{"formula": "V2CP MAX phase", "sg": "P63/mmc", "case": "(11-20) surface, 7.6 Å film", "xc": "WC", "remark": "doubtful: it includes the strain energy of another functional's geometry", "γ_surf [J m-2]": 2.96}
{"formula": "Si3CSn2(010) slab", "sg": "Imm2, orthorhombic", "case": "film 11.8 angstroms in thickness", "xc": "rSCAN", "remark": "doubtful: it includes the strain energy of another functional's geometry", "γ_surf [J m-2]": 1.22}